## K2PO3F (Pnma), -1.2% uniaxial strain along [100]
r2SCAN results
average electron effective mass: 0.53 m_0

## CsPbI3 (Pm-3m, cubic), under 2 GPa pressure
PET-MAD-S 1.6+D3(BJ) (machine-learned potential) results
speed of sound (longitudinal, polycrystalline): 2.698 km s⁻¹
polycrystalline shear wave velocity: 1.350 km s⁻¹
θ_D from the mean sound velocity: 126.3 K

## Na2La2Ti3O10 (I4/mmm), at 4 GPa
PBEsol results
average electron effective mass: 0.57 m_0

## Ge2Si3C3Sn2 (P3m1, trigonal), under biaxial strain of +0.5% in the (0001) plane
LDA results
mean density of states in a window of roughly ±0.2 eV centred on E_F: 0.162 states/eV per atom